crystal & symmetry & case & theory & remark & result \\
\hline
RbMnBr3 & P63/mmc & (10-10) surface, 19.8 Å film & PBE & - & ⟨d_NN⟩ 2.892 Å; vertical distance between the film's topmost and bottommost nuclei 17.57 Å; shortest interatomic distance d_min 2.663 Å \\
Pt4S4TeSe3 & - & sheet & LDA & doubtful & IP 6.44 eV \\